Computed values

Na₂C₂O₄(CO₃) (space group P1̄, no. 2) (species: CO2, start: crystal) was studied in r²SCAN (remark: the crystal is unstable), where its reaction energy for CO₂ evolution equals -0.27 eV per molecule.